C11b MoSi2(110)/C11b MoSi2(110) contact with 7 atomic layers of N-terminated B1 TiN(111) inserted at the interface, written from the bottom layer up, lattice-matched with 3:7:3 surface cells, strains up to 0.8%, close-packed rows misoriented by 19° at the lower interface and 19° at the upper by r2SCAN meta-GGA (remark: an idealized interface) -> vertical distance between the facing atomic planes of TiN and the MoSi2 above it 1.66 Å, shortest N–Si interatomic distance at the upper MoSi2/TiN interface 1.82 Å, shortest N–Mo interatomic distance at the upper MoSi2/TiN interface 2.11 Å, shortest Ti–Si interatomic distance at the upper MoSi2/TiN interface 2.97 Å, shortest Ti–Mo interatomic distance at the upper MoSi2/TiN interface 2.80 Å
AlN, Ni substitutional on Al by HSE06 hybrid DFT (remark: less sure for a partly filled d or f shell; the host's gap may be too narrow; this method missed its lab check) -> transition level ε(+/0) measured from the VBM 0.22 eV, donor ionization energy (+/0) 5.38 eV, acceptor ionization energy (0/-) 2.21 eV, transition level ε(0/-) measured down from the CBM 3.39 eV, transition level ε(-/2-) measured from the VBM 4.75 eV, transition level ε(-/2-) measured down from the CBM 0.84 eV
Rh(CH3C(O)CHC(CH2)O)(acac)2 adsorbed on Rh(111) precovered with 23.5 B per nm², 1.57 nm² cell, acac: acetylacetonate by r²SCAN+rVV10//rev-vdW-DF2 (remark: the same calculation in rev-vdW-DF2 missed its lab check on clean surfaces; the surface itself rearranges; the layer rearranges into a higher form than its reference, and a lower one may exist; the layer has a lower arrangement that the search missed; the search may have missed a lower arrangement of the layer; the slab's lower magnetic state isn't used) -> E_f (vs. Rh(s), CH4(g), H2O(g), H2(g)) 14.55 eV, shift in adsorption energy vs. the clean surface (positive if weaker) 0.10 eV
NH3 adsorbed on Ru(0001) precovered with 5.9 N per nm², 1.02 nm² cell by rev-vdW-DF2 -> d(N_ads–Ru_surf), shortest 2.19 Å, internal N-H bond length of the adsorbate 1.03 Å
4H-SiC [P63mc], O on C's site next to a vacancy of Si, 4H polytype, charge +1, spin 3/2, on the hexagonal site of C and the quasi-cubic site of Si, about Cs symmetry, nucleus: Si with 4 C at 1.84 to 1.89 Å, 1.84 Å from the atom with the most spin, mean of 3 alike by HSE06 hybrid DFT (remark: a state with opposed spins is lower; not HSE06's ground state; the isotropic part lacks core polarization) -> ²⁹Si isotropic hf coupling (A_xx + A_yy + A_zz)/3 11.3 MHz, anisotropic part b of the silicon-29 hyperfine interaction (where A∥ = a + 2b) 0.11 MHz
gas-phase dissociative ionization e⁻ + SiMeI3 → SiI3 + CH3⁺ + 2 e⁻ by r²SCAN-D4//ωB97X-D3(BJ) (remark: not checked against measurements) -> E_th (thermochemical, 0 K) 13.43 eV
β-Si3N4(0001) with NH2 and NH coverages of 6.0 and 6.0 nm⁻², band of the C-H stretch of CH3 bonded to N (the highest in wavenumber of 3 such; one mode per cell) at the reacting site after the step N-H* + SiMe2(NMe2)2 → N-SiMe(NMe2)2* + CH4, lateral cell size 1.5 nm² by DFT (PBEsol) (remark: the product may have lower forms) -> mean length of the bonds involved in the stretch 1.101 Å
gas-phase abstraction reaction of H atoms with SiH(CH3)3 to give SiH(CH2)(CH3)2 and H2 by r²SCAN-D4//ωB97X-D3(BJ) (remark: the same calculation in ωB97M-V missed its lab check on activation energies) -> activation enthalpy at 298 K relative to the separated reactants on the doublet surface 8.2 kJ mol⁻¹
amorphous InGaZnO4, O atom (bonded to 1 In and 2 Ga; 2.67 Å from the defect) at interstitial H (charge -1; as H on metal; nearest metals In at 1.9 Å, Ga at 2.0 Å, Zn at 2.6 Å, Ga at 3.1 Å and Zn at 3.4 Å) by r2SCAN meta-GGA (remark: such values missed their lab check; a learned potential made the glass; usually not the lowest form at this charge) -> C_Q(¹⁷O) 4.49 MHz, quadrupolar asymmetry parameter η_Q 0.77
initially bare TiN(100), then modified (N replaced by 2 O: 8.4 per nm²), recoil ejection of O from the surface, kick along the outward normal to the O atom, which has 2 O-Ti bonds to the surface and is outermost, 0.71 nm² cell at 0 K by PBEsol on r²SCAN geometries (remark: not checked against measurements) -> unrelaxed removal energy of neutral O (all atoms fixed) 9.69 eV
zinc-blende GeSi, Ta interstitial by DD-RSH-CAM (remark: a lower state may be missing; this method missed its lab check) -> lowest stable charge state q -1 e
GaAs, Sr substitutional on Ga, defect charge -1, Sr relaxes away from the ideal site by DFT (PBEsol) (remark: from a small supercell, whose images affect the defect strongly; rough, as an atom is too loosely held to be harmonic) -> k_stretch(Sr–As) for the 3 nearest As neighbouring Sr or its starting site 4.7 eV/Å², longitudinal spring constant between strontium and its 4th nearest arsenic atom among the neighbors of its relaxed and initial positions 4.8 eV/Å²